Calculated properties

| Compound | Case | Theory | Remark | Stable charge across the gap of amorphous InGaZnO4 [e] |
|---|---|---|---|---|
| substitutional Hf on an Ga site near the amorphous HfO2/amorphous InGaZnO4 interface | at a depth of 1.1 Å in amorphous InGaZnO4 from interface 1, 5-fold coordinated by O | TASK | one site in one model; shallow levels aren't counted | 1 |
| substitutional C on an O site near the amorphous SiO2/amorphous InGaZnO4 interface | 6.7 angstroms inside the InGaZnO4 (amorphous) from interface 2 | DFT (r2SCAN) | one site in one model; shallow levels aren't counted; includes a wider rearrangement of the stack; its depth differs with its charge | 6 |